Simulation summary

Crystal & Space group & System & Theory & Atomic volume [Å^3/atom] \\
\hline
ScGaN2 & P3m1 & +3% biaxial strain in the (11-20) plane & LDA & 12.9 \\